Computed values

## Ba2 Bi1 O6 Sc1 (space group Fm-3m), ordered P4/mmm structure with 100% unlike-atom pairs
r²SCAN+rVV10 results
remark: doubtful: it includes the strain energy of another functional's geometry
heat of formation: -2.79 eV/atom

## TaNbCN (space group P63mc)
DFT (PBEsol) results
heat of formation: -0.95 eV/atom